First-principles data

At the DFT-PBE level, an ultrathin sheet of Cu₂ZnO₃ shows a work function φ of 4.69 eV.

According to DFT-PBEsol, a sheet of ZrSeTe (+1.6% uniaxial strain in its plane, at right angles to a shortest lattice vector) has a work function φ of 4.96 eV.

At the DFT-PBE level, a sheet of NbMoTe4 (-0.5% biaxial strain in its plane) shows a work function φ of 4.77 eV.

According to AM05, an ultrathin sheet of TiHfSe₂Te₂ (keeping the HfZrSe₂Te₂ lattice) has a work function φ of 4.91 eV.